Computed values

Within PBEsol ΔSCF on r2SCAN+rVV10 geometries, a C atom (bonded to 2 H, C and N; one of 3 alike) of intact adsorbed NEt3 on dried amorphous SiO2, with strained, exposed Si and 1.4 free OH per nm² (coverage 0.69 per nm²) (remark: its lab check passed, but had no case like this; one small patch, and a learned potential made the glass; the surface is metastable, as it has a lower form) is found to have a core-level C 1s binding energy (from the vacuum level of the adsorbate-free surface, calibrated to one measured line) of 292.05 eV.